Calculated properties

When the gas-phase dissociation Mo(O)H⁻ → MoH⁻ + O is calculated with ωB97M-V//ωB97X-D3(BJ) (remark: not checked against measurements; a ground state's spin is unsure), the dissociation energy at 0 K is 6.46 eV. We ran RPBE-D3//r2SCAN+rVV10 on SiHCl3 adsorbate on a substrate-free MoS2 monolayer (undissociated, 0.72 molecules/nm²) (remark: not checked against measurements) and found that its adsorption energy (negative if bound) is -0.40 eV. We ran r2SCAN+rVV10 on a Cl atom (in ClH2Si; bonded to Si) of reacted SiH2Cl2 (split into ClH2Si (on Si) and Cl (on Si)) on clean (100) surface of silicon with p(2×2) ordering of buckled dimers (surface concentration Γ = 0.85 nm⁻²) (remark: other products may be lower) and found that its bond length Cl-Si is 2.08 Å and its height above the adsorbate-free surface's top heavy atom is 1.7 Å. When the Zr vacancy on Al/Zr-terminated L12 Zr3Al(110) (ideal cut, lowest-energy termination) is calculated with RPBE (remark: not checked against measurements; its lowest form is Al vacancy plus Al on Zr's site; this ideal face wouldn't be stable in equilibrium), the effective formation energy (against the bulk, stoichiometric crystal at 300 °C) is 0.26 eV. When brittle cleavage along a (111) sheet of Cu solutes occupying Al lattice sites in Al [Fm-3m] (Cu coverage 3.63 atoms nm⁻² or 1 per 4 primitive 1×1 cells, no net cell charge, cleavage through a 2.30 Å interlayer gap) is calculated with r2SCAN+rVV10 on r2SCAN geometries (remark: not checked against measurements), the change in the rigid work of separation per Cu atom (from the pure crystal's) is 0.18 eV, the peak traction (in rigid separation, estimated at r2SCAN's peak opening) is 14.9 GPa and the relative change in the peak traction (from the pure crystal's, estimated at r2SCAN's peak opening) is 6.6 %. When interstitial Mo in amorphous Hf41Si11N48 (initial guess: largest voids, structure relaxed, mean across sites) is calculated with RPBE on r2SCAN geometries (remark: the same calculation in r2SCAN missed its lab check; a learned potential made the glass; single hops understate the barrier to diffusion), the barrier of the easiest single hop is 1.52 eV and the solution energy at the easiest hop's saddle (against bulk Mo) is 2.97 eV. When the removal of one surface atom as H2O(g) on hydroxylated α-Al2O3(0001) with 15.3 × 10¹⁴ bridging OH cm⁻² and 5.8 × 10¹⁴ adsorbed HCl cm⁻² (1.37 nm^2 surface supercell) is calculated with r2SCAN+rVV10 (remark: not checked against measurements; an upper bound), the removal energy (at the easiest site found, with any ligands taken from the surface) is 1.39 eV. When ion-pair production in the gas phase (e + InF3(C2H4) → C2H4⁺ + InF3⁻ + e) is calculated with ωB97M-V//ωB97X-D3(BJ) (remark: not checked against measurements), the thermochemical threshold energy at 0 K is 8.54 eV.